DFT results

ωB97X-D3(BJ) run on gaseous SnH2(NMe2)2⁺, doublet, cation of: bis(dimethylamido)dihydridotin finished: lowest Hirshfeld spin population on one dimethylamido ligand = 0.00, highest Hirshfeld spin population on one dimethylamido ligand = 0.97
ωB97X-D3(BJ) run on gaseous ZrCl2(NMe2)2⁺, doublet, cation of: dichlorobis(dimethylamido)zirconium finished: lowest Hirshfeld spin population on one dimethylamido ligand = 0.16, highest Hirshfeld spin population on one dimethylamido ligand = 0.89
ωB97X-D3(BJ) run on gaseous WO2(NMe2)2⁺, doublet, cation of: bis(dimethylamido)dioxotungsten finished: lowest Hirshfeld spin population on one dimethylamido ligand = 0.22, highest Hirshfeld spin population on one dimethylamido ligand = 0.85